DFT results

Compound	Symmetry	Method	Result
calcium indium aluminum sulfide Ca2InAlS5	Cmc21	r2SCAN meta-GGA	C44 26.7 GPa; C55 33.8 GPa; C66 31.1 GPa
24R-SiC	R3m	r2SCAN meta-GGA	C11 523 GPa; C12 110 GPa; C13 52.2 GPa; C33 576 GPa; C44 176 GPa; C14 -14.1 GPa
Na2MgSiO4	Pc	r2SCAN meta-GGA	C11 126 GPa; C12 35.6 GPa; C13 62.6 GPa; C22 126 GPa; C23 76.5 GPa; C33 127 GPa
kesterite Ag2ZnGeS4	I-4	r2SCAN meta-GGA	C11 86.1 GPa; C12 59.0 GPa; C13 57.7 GPa; C33 76.0 GPa; C44 21.5 GPa; C66 30.2 GPa